Calculated properties

formula & system & functional & remark & ΔE_seg (bulk interstitial reference in CuAl2, negative = segregation favored) [eV] \\
\hline
C on an interstitial site of the Al-terminated θ-CuAl2(001) / N-terminated WC-type TaN(0001) coincidence interface & most stable interstitial site, 1.08 nm² per solute atom, 3:15 coincidence of surface unit cells, 15° in-plane rotation, strain in TaN of 0.1% and -3.7% & r²SCAN & not checked against measurements; an idealized interface, with no sites tried inside the TaN & -0.53 \\